PdPt5 (P4/mmm) was studied in DFT (r2SCAN), where its CIELAB lightness L* equals 90, its colour parameter a* equals 0.00, its CIE b* equals 4 and its C* equals 4.

La2Ir3ZnP4 (P-4m2) was studied in DFT (r2SCAN), where its CIELAB lightness L* equals 69, its colour parameter a* equals -1, its CIE b* equals 2 and its C* equals 2.

NiCu₂Al₃ (P4/mmm, no. 123) was studied in DFT (r2SCAN), where its CIELAB lightness L* equals 84, its colour parameter a* equals 0.00, its CIE b* equals 1 and its C* equals 1.

SrYPt2 (Pmn21) was studied in DFT (r2SCAN), where its CIELAB lightness L* equals 74, its colour parameter a* equals 5, its CIE b* equals 1 and its C* equals 5.

Within DFT (r2SCAN), SmPd₂Al₃ (P6/mmm, no. 191) is found to have a CIELAB lightness L* of 69, a colour parameter a* of 9, a CIE b* of -2 and a C* of 9.

Within DFT (r2SCAN), Sr₂CuAu₆Al (C2/m, no. 12) is found to have a CIELAB lightness L* of 81, a colour parameter a* of 0.00, a CIE b* of 3 and a C* of 3.

HfReSi (P6̄2m, no. 189) was studied in DFT (r2SCAN), where its CIELAB lightness L* equals 77, its colour parameter a* equals -1, its CIE b* equals -1 and its C* equals 2.

Ca2Au3In4 (Pnma) was studied in DFT (r2SCAN), where its CIELAB lightness L* equals 82, its colour parameter a* equals 0.00, its CIE b* equals -2 and its C* equals 2.